Computed values

Formula & Symmetry & Functional & Result \\
\hline
Na4Tb3ScS8 & R-3m & r2SCAN meta-GGA & enthalpy of formation -2.10 eV per atom \\
ScInW₂O₈ & P3̄m1 & r²SCAN+U & energy separation between the two highest valence bands 0.98 eV \\
TaAl₅ & P6₃22 & r2SCAN meta-GGA & N(E_F) 0.54 per eV per atom \\
NbRu5Ga4 & P4/mmm & r2SCAN meta-GGA & magnetization M 0.00 μB per atom \\
Y₂InSi₂ & Pbam & r2SCAN meta-GGA & Y 4d PDOS at E_F (states/eV/Y atom) 0.41; In 5s PDOS at E_F (states/eV/In atom) 0.12; In 5p PDOS at E_F (states/eV/In atom) 0.18; Si 3p PDOS at E_F (states/eV/Si atom) 0.13 \\
Li2MgZrO4 & I-4m2 & r2SCAN meta-GGA & ΔE_hull 15 meV/atom; cohesive energy per atom 5.69 eV per atom; density 4.05 g/cm3 \\
Mg₂Rh₄Zn₂B & I4/mmm & r2SCAN meta-GGA & 4d orbital population per Rh atom (occupied states) 8.6; Rh 4d-band center vs. E_F (occupied states) -2.20 eV; 3d orbital population per Zn atom (occupied states) 9.9; Zn 3d-band center vs. E_F (occupied states) -7.28 eV; 2p orbital population per B atom (occupied states) 2.6; B 2p-band center vs. E_F (occupied states) -4.61 eV \\
Rb2PbCr2O8 & R-3m & r2SCAN meta-GGA & 3d orbital population per Cr atom (occupied states) 3.9; barycentre of the filled part of the Cr 3d band referenced to the valence band edge E_v -3.60 eV; 2p orbital population per O atom (occupied states) 4.7; barycentre of the filled part of the O 2p band referenced to the valence band edge E_v -2.04 eV \\
C₄H₆O₇Sr & P2₁ & r²SCAN+rVV10 & 1s orbital population per H atom (occupied states) 0.5; barycentre of the filled part of the H 1s band referenced to the valence band edge E_v -5.95 eV; 2p orbital population per C atom (occupied states) 2.2; barycentre of the filled part of the C 2p band referenced to the valence band edge E_v -5.48 eV; 2p orbital population per O atom (occupied states) 4.8; barycentre of the filled part of the O 2p band referenced to the valence band edge E_v -3.10 eV \\
RhSi₃P₂ & P1 & r2SCAN meta-GGA & bulk modulus divided by modulus of rigidity 1.47; longitudinal wave velocity 7.67 km s⁻¹; v_t 4.58 km s⁻¹; average speed of sound 5.07 km s⁻¹; Debye temperature θ_D 591 K; amorphous limit of the lattice thermal conductivity 1.4 W m⁻¹ K⁻¹ \\
MgZr₄Pd₅ & P4/mmm & r2SCAN meta-GGA & reflectance dip wavelength 420 nm; dip reflectivity R_dip 28 % \\
Yb₂P₂O₇ & C2/m & r2SCAN meta-GGA & m_e* 0.67 m₀ \\
Na₂MnU₂(C₂O₄)₆·4H₂O & P1̄ & r²SCAN+U & fully spin-polarised energy range at the top of the valence band 1.35 eV; spin splitting between the conduction band edges 0.82 eV \\
Sc₂Rh₂Ga & Immm & r2SCAN meta-GGA & elastic constant C11 211 GPa; elastic constant C12 114 GPa; elastic constant C13 109 GPa; elastic constant C22 264 GPa; elastic constant C23 60.5 GPa; elastic constant C33 187 GPa \\
YSc₂PtGa₃Ge₂ & Amm2 & r2SCAN meta-GGA & compression modulus 99 GPa \\
CaZn₂ & Imma & r2SCAN meta-GGA & plasma energy ħω_p 4.58 eV; √⟨v_F²⟩ 5.97 ×10⁵ m/s; product of resistivity and mean free path 15.6 ×10⁻¹⁶ Ω m²; ω_p,min 4.09 eV; plasma frequency along the direction where it is highest 5.04 eV; ρ × λ (best axis) 14.2 ×10⁻¹⁶ Ω m² \\